Calculated properties

Formula & Space group & System & Functional & Remark & Result & expt. \\
\hline
WPd3Cu2 & P4/mmm & -2% biaxial strain in the (001) plane & DFT-HSE06 & - & calculated band gap 0.00 eV & - \\
orthorhombic lanthanum(III) oxide (La2O3) & Pnma, no. 62 & -0.5% biaxial strain in the (100) plane & DFT-HSE06 & - & calculated smallest direct gap 4.090 eV & La2O3 (C-form, Ia-3): optical gap 5.6 eV (film, onset of strong absorption, UV absorption edge) \\
tetragonal V2PdCu & P4/mmm, no. 123 & - & DFT-PBEsol & - & bulk modulus 206 GPa & - \\
monoclinic bismuth disulfide (BiS2) & C2/m, no. 12 & at 2 GPa & DFT-HSE06 & - & lattice constant a 15.70 Å; lattice constant b 3.985 Å; lattice constant c 11.25 Å; density 6.509 g/cm³; mean distance to the nearest neighbour 2.418 Å; shortest distance from S to its first shell of neighbours 2.034 Å & - \\
monoclinic TaNbI6Br2 & C2, no. 5 & -1.5% uniaxial strain along [010] & HSE06+D3 & - & calculated smallest direct gap 0.812 eV; energy relative to the unstrained cell 1.810 meV/atom; uniaxial stress, positive in tension -1.055 GPa & - \\
triclinic LuSc5Se4Te4 & P-1, no. 2 & - & DFT-PBEsol & - & formation energy -1.49 eV per atom & - \\
hexagonal HfNb6P4 & P-6m2, no. 187 & - & DFT-r2SCAN & - & volume 16.4 Å³ per atom & - \\
L12 Ni3Sn & Pm-3m & +0.5% biaxial strain in the (001) plane & DFT-PBEsol & doubtful: the average over energy may be far from the value at the Fermi level itself, and can even change the other way & density of states within about 0.2 eV of the Fermi level 0.703 states/eV per atom & - \\
orthorhombic perovskite cadmium metatitanate & Pnma, no. 62 & -0.8% uniaxial strain along [001] & M08-SO & - & onset of strong absorption (10 per μm) 7.366 eV; reflectance at 589 nm 11.76 %; refractive index at 589 nm 2.044; extinction coefficient at 589 nm 0.000; refractive index at 193 nm 2.501; extinction coefficient at 193 nm 0.000 & - \\
IrRh2CoAl4 & R-3m & - & MACE-MPA-0 (machine-learned potential) & without LO-TO splitting & highest zone-center phonon 333 cm⁻¹ & - \\
Ca2PbBiO6 & R3 & - & DFT-PBEsol & - & volume 14.5 Å³ per atom & - \\
rhombohedral Pb4SnS3Te2 & R3m, no. 160 & - & DFT-HSE06 & doubtful: it includes the strain energy of another functional's geometry & formation energy -0.45 eV per atom & - \\
Pb4Sn2S3Se3 & Cm & - & DFT-r2SCAN & - & electron effective mass 0.16 electron masses & - \\
trigonal MoSnS2Te2 & P-3m1, no. 164 & on the lattice of ZrSnS2Te2 & DFT-PBEsol & - & spin polarisation near the Fermi level 46.30 %; largest spin moment on one atom 1.685 μB & - \\
orthorhombic TiAl2 & Cmmm, no. 65 & +2.25% shear strain between [001] and [010] & v2-sregTM & - & density of states within about 0.2 eV of the Fermi level 0.433 states/eV per atom & - \\
monoclinic C10H10Cl4N2Pt & C2/m, no. 12 & at 2 GPa & r²SCAN+D3(BJ) & - & longest distance from Cl to its first shell of neighbours 2.775 Å; change in volume -7.672 % & - \\